compound & symmetry & system & method & result \\
\hline
Ir$_2$MnTe$_6$ & C2/m, no. 12 & (010) surface plane, 7.9 Å thin film & HSE06 & N(E) within ~0.2 eV of E$_F$ 0.350 states/eV per atom; spin polarisation near the Fermi level 24.11 %; largest single-site spin moment (m$_{max}$) 4.406 Bohr magnetons \\
NiSe (nickel selenide) & R$\bar{3}$m, no. 166 & 2D form, 2 ML & rVV10 & N(E) within ~0.2 eV of E$_F$ 0.871 states/eV per atom \\
Rh2Au3Zn4 & P-3m1 & (11-20) surface, 8.6 Å film & r2SCAN & N(E) within ~0.2 eV of E$_F$ 0.333 states/eV per atom \\
Co$_3$Cu$_4$ & Imm2, no. 44 & (110) surface plane, 10.1 Å thin film & PBEsol & N(E) within ~0.2 eV of E$_F$ 0.925 states/eV per atom; spin polarisation near the Fermi level -64.60 %; largest single-site spin moment (m$_{max}$) 1.681 Bohr magnetons \\